Computed values

Formula, Case, Method, Remark, Result
substitutional Ti on the Ru site at the Σ5(210)[001] symmetric tilt grain boundary of CsCl-type RuAl, 2.51 solute atoms per nm², LAK + Landauer transport, the same calculation in r2SCAN missed its lab check on pure metals' clean boundaries; the solute changed the boundary's structure; may not be converged, Δγ_GB (specific resistance change from the clean GB) 0.97 fΩ m²; area-normalized resistance 2.92 fΩ m²; mean electron reflectance 79.5 %; G/A (Landauer) 0.2724 ×10¹⁵ S/m²
interstitial O at the Σ5 (310)[001] symmetric tilt grain boundary in θ-CuAl2, 2.2 solute atoms per nm², PBEsol + Landauer transport, the same calculation in r2SCAN missed its lab check on pure metals' clean boundaries; may include another fault beside the boundary; may not be converged, Δγ_GB (specific resistance change from the clean GB) 0.287 fΩ m²; area-normalized resistance 0.735 fΩ m²; mean electron reflectance 41.3 %; G/A (Landauer) 0.5617 ×10¹⁵ S/m²
Σ5 (310)[001] symmetric tilt grain boundary in fluorite CoSi2 with Ta at the Si site, 1.12 solute atoms per nm², PBEsol + Landauer transport, the same calculation in r2SCAN missed its lab check on pure metals' clean boundaries; a lower structure may exist; may not be converged, Δγ_GB (specific resistance change from the clean GB) 0.12 fΩ m²; area-normalized resistance 2.35 fΩ m²; mean electron reflectance 65.5 %; G/A (Landauer) 0.2791 ×10¹⁵ S/m²
(101) twin boundary in MnP-type NiSi with interstitial nitrogen, 0.99 solute atoms per nm², PBEsol + Landauer transport, the same calculation in r2SCAN missed its lab check on pure metals' clean boundaries; a lower structure may exist; may not be converged, Δγ_GB (specific resistance change from the clean GB) 0.67 fΩ m²; area-normalized resistance 2.27 fΩ m²
"S at the Σ3 symmetric tilt GB (coherent twin, plane (112), axis [1-10]) in bcc W", "substituting for W, 8.13 solute atoms per nm²", PBEsol + SOC + Landauer transport, the same calculation in r2SCAN missed its lab check on pure metals' clean boundaries; the solute changed the boundary's structure; may not be converged, Δγ_GB (specific resistance change from the clean GB) 1.21 fΩ m²; area-normalized resistance 2.40 fΩ m²; mean electron reflectance 65.2 %; G/A (Landauer) 0.2719 ×10¹⁵ S/m²
Mg substituting for Ti at the (113) twin boundary in C54 TiSi2, "2.79 solute atoms per nm², with a the shortest axis and c the longest", LAK + Landauer transport, the same calculation in r2SCAN missed its lab check on pure metals' clean boundaries; the solute changed the boundary's structure; may not be converged, Δγ_GB (specific resistance change from the clean GB) 0.55 fΩ m²; area-normalized resistance 2.21 fΩ m²; mean electron reflectance 57.2 %; G/A (Landauer) 0.2588 ×10¹⁵ S/m²
Σ = 13 (510)[001] symmetrical tilt grain boundary decorated with titanium in face-centred cubic Al, "substituting for Al, 2.46 solute atoms per nm²", r2SCAN + Landauer transport, this method missed its lab check on pure metals' clean boundaries; may not be converged, Δγ_GB (specific resistance change from the clean GB) 0.226 fΩ m²; area-normalized resistance 0.524 fΩ m²; mean electron reflectance 43.3 %; G/A (Landauer) 0.8266 ×10¹⁵ S/m²
Ni impurity in a Σ3(110) twist boundary of BCC Mo, "substituting for Mo, 2.37 solute atoms per nm²", r2SCAN + Landauer transport, this method missed its lab check on pure metals' clean boundaries; may not be converged, Δγ_GB (specific resistance change from the clean GB) 0.088 fΩ m²; area-normalized resistance 0.848 fΩ m²; mean electron reflectance 49.5 %; G/A (Landauer) 0.5841 ×10¹⁵ S/m²
O at the Σ9 (221)[1-10] symmetric tilt boundary in face-centred cubic Ir, "substituting for Ir, 2.25 solute atoms per nm²", PBEsol + SOC + Landauer transport, the same calculation in r2SCAN missed its lab check on pure metals' clean boundaries; may not be converged, Δγ_GB (specific resistance change from the clean GB) 0.063 fΩ m²; area-normalized resistance 0.735 fΩ m²; mean electron reflectance 57.9 %; G/A (Landauer) 0.7879 ×10¹⁵ S/m²
tungsten at a Σ3 (112)[1-10] symmetrical tilt grain boundary in face-centered cubic rhodium, "substituting for Rh, 1.41 solute atoms per nm²", r2SCAN + Landauer transport, this method missed its lab check on pure metals' clean boundaries; the solute hardly binds there; the solute's site lies off the boundary plane; may not be converged, Δγ_GB (specific resistance change from the clean GB) 0.046 fΩ m²; area-normalized resistance 0.414 fΩ m²; mean electron reflectance 48.9 %; G/A (Landauer) 1.182 ×10¹⁵ S/m²
Ag impurity at the hcp Ru (11-24)[1-100] symmetric tilt GB, "substituting for Ru, 3.1 solute atoms per nm²", LAK + Landauer transport, the same calculation in r2SCAN missed its lab check on pure metals' clean boundaries; may not be converged, Δγ_GB (specific resistance change from the clean GB) -0.056 fΩ m²; area-normalized resistance 0.693 fΩ m²; mean electron reflectance 55.0 %; G/A (Landauer) 0.7946 ×10¹⁵ S/m²